crystal	case	method	remark	result
bare Ir(111)	etch step O2(g) → O (on 1 Ir) + O (on 3 Ir) (O2 breaking its O-O bond), 1.02 nm² cell	rev-vdW-DF2//r²SCAN+rVV10	not checked against measurements	adsorption energy of the unreacted molecule (negative = exothermic) -1.43 eV
β-ZrF4(100)	ligand transfer F* + AlCl(CH3)2 → CH3* + AlFCl(CH3), which hands CH3 to a top Zr atom (originally bonded to 6 F; already with 2 CH3 in place of as many F), 1.54 nm² cell	r²SCAN+rVV10	not checked against measurements	adsorption energy of the unreacted molecule (negative = exothermic) -1.60 eV; ΔE_rxn (separated reactants → adsorbed products, before desorption) 0.44 eV; ΔE (separated reactants → separated products, most stable surface structure found) 1.11 eV
fluorinated monoclinic HfO2(-111) surface at a F coverage of 18.3 nm⁻²	ligand transfer F* + Sn(acac)2 → acac* + SnF(acac), which hands acac to a top Hf atom (originally bonded to 5 F and 3 O), simulation cell with a 1.31 nm² cross-section parallel to the surface	RPBE//r²SCAN+rVV10	not checked against measurements; the starting site has a lower form; the surface is metastable, as it has a lower form	adsorption energy of the unreacted molecule (negative = exothermic) 0.50 eV; net reaction energy including product desorption, relative to the separated reactants 0.23 eV; ΔE_rxn (separated reactants → adsorbed products, before desorption) -0.82 eV; desorption energy (E_des) of the gas-phase product 1.05 eV
hydroxylated β-Ga2O3(010) surface (5.8 terminal OH nm⁻², 5.8 bridging OH nm⁻²)	reaction (O)2GaEt* + H2O → (O)2Ga(OH)* + C2H6 (co-reactant's ligand exchange; following O-H* + GaEt3 → O-GaEt2* + C2H6 and then O-H* + O-GaEt2* → (O)2GaEt* + C2H6; the grafted Ga is bonded to two O and two OH of the surface), cell cross-section 1.37 nm² parallel to the surface	ωB97M-V//r²SCAN+rVV10	not checked against measurements	precursor-state adsorption energy before reaction (negative = bound) -1.13 eV; overall reaction energy, from separated reactants to separated products -0.44 eV; reaction energy from separated reactants to separated products, best site found -0.82 eV; ΔE_rxn from the separated reactants to the adsorbed products, prior to desorption -0.84 eV; E_des of the gaseous product 0.39 eV
α-cristobalite SiO2(101) with 4.9 single silanols per nm²	reaction O-Hf(C5H5)(NMe2)2* + H2S → O-Hf(C5H5)(NMe2)(SH)* + HNMe2 (co-reactant's ligand exchange; following O-H* + HfCp(NMe2)3 → O-Hf(C5H5)(NMe2)2* + HNMe2; the grafted Hf is bonded to one O of the surface), 1.63 nm² cell	rev-vdW-DF2//r²SCAN+rVV10	not checked against measurements	precursor-state adsorption energy before reaction (negative = bound) -0.42 eV; overall reaction energy, from separated reactants to separated products -0.20 eV; reaction energy from separated reactants to separated products, best site found -0.37 eV; ΔE_rxn from the separated reactants to the adsorbed products, prior to desorption -0.52 eV; E_des of the gaseous product 0.32 eV
(0001) surface of β-Si3N4 covered with NH2 (6.0 nm⁻²) and NH (6.0 nm⁻²)	reaction N-SiH2(NEt2)* + N → N-SiH2(NEtCHMe)* + NH (hydrogen abstraction by a radical; following N-H* + SiH2(NEt2)2 → N-SiH2(NEt2)* + HNEt2; the grafted Si is bonded to one NH of the surface), calculated in a cell of 1.50 square nanometers	HSE06-D3(BJ)//r²SCAN+rVV10	not checked against measurements; no other adsorption site was searched	energy of adsorption of the unreacted species (exothermic taken as negative) -0.01 eV
clean Si(001) 2×1	reaction Si2H6(g) → Si2H5* + H* (dissociative adsorption; Si2H5 goes to the Ge atom and H to the Si atom) at the two atoms of one dimer (bare Si and bare Ge), cell cross-section 2.36 nm² parallel to the surface	RPBE//r²SCAN+rVV10	not checked against measurements	precursor-state adsorption energy before reaction (negative = bound) 0.11 eV; product energy referenced to the separated reactants -1.21 eV
Si(100)-(2×1)-H with singly H-terminated dimer atoms	reaction Si-H* + Hf(OMe)4 → Si-Hf(OMe)3* + MeOH (ligand exchange on a hydrogen-ended surface), cell cross-section 1.18 nm² parallel to the surface	HSE06-D3(BJ)//r²SCAN+rVV10	not checked against measurements	precursor-state adsorption energy before reaction (negative = bound) -0.59 eV; overall reaction energy, from separated reactants to separated products 0.48 eV; ΔE_rxn from the separated reactants to the adsorbed products, prior to desorption -0.27 eV; E_des of the gaseous product 0.74 eV
4H-SiC(0001) with bilayer-height steps and H termination away from the reaction site	reaction C2H4(g) → C2H4* (addition to dangling bonds; one C atom bonds to each site) at an atom of a step's edge and a top atom bonded to it (bare C and bare Si), cell cross-section 2.62 nm² parallel to the surface	HSE06-D3(BJ)//r²SCAN+rVV10	not checked against measurements	precursor-state adsorption energy before reaction (negative = bound) -0.74 eV; product energy referenced to the separated reactants -2.73 eV
clean (10-10) facet of GaN	etch step NF3(g) → 3 F (each on 1 Ga) + N (on 1 N), which frees N2 (NF3 breaking its N-F bond), computational cell spanning 0.99 nm² in the surface plane	r²SCAN+rVV10	not checked against measurements	adsorption energy of the pre-reaction complex (negative if exothermic) -0.42 eV; relative energy of the product (separated reactants = 0) -8.16 eV
bare GaAs(111)A(2×2) slab	reaction In(CH3)3(g) → In(CH3)2* + CH3* (dissociative adsorption; In(CH3)2 goes to the As atom and CH3 to the Ga atom) at two bonded surface atoms (bare Ga and bare As), cell cross-section 1.66 nm² parallel to the surface	HSE06-D3(BJ)//r²SCAN+rVV10	not checked against measurements	precursor-state adsorption energy before reaction (negative = bound) -0.96 eV; product energy referenced to the separated reactants -1.86 eV
Ge(100)-(2×1), with one H on each dimer atom	reaction Ge-H* + TiCl4 → Ge-TiCl3* + HCl (ligand exchange on a hydrogen-ended surface), 1.28 nm² cell	HSE06-D3(BJ)//r²SCAN+rVV10	not checked against measurements	precursor-state adsorption energy before reaction (negative = bound) -0.64 eV; overall reaction energy, from separated reactants to separated products 0.49 eV; ΔE_rxn from the separated reactants to the adsorbed products, prior to desorption 0.28 eV; E_des of the gaseous product 0.20 eV